First-principles data

tetragonal ordered ZnS0.8Te0.2 [I-4m2] was studied in SevenNet-l3i5 (machine-learned potential), where its volume equals 22.0 A^3/atom.